r²SCAN run on excess fluorine atom in a-Ta₇₅Si₂₅, in one cell, at the highest saddle of the easiest endless path, with nearby atoms Ta 2.14, Ta 2.17, Ta 2.29, Ta 2.31 Å away (remark: a learned potential made the glass; no mode is imaginary here, as the unstable one also moves the host) finished: vibrational frequency ν_min of F (lowest of 3 modes, fixed host) = 133 cm-1, frozen-host F vibrational frequency ν_2 (second of three in ascending order) = 337 cm-1, frequency of the highest of three localized F vibrations with the host held fixed = 404 cm-1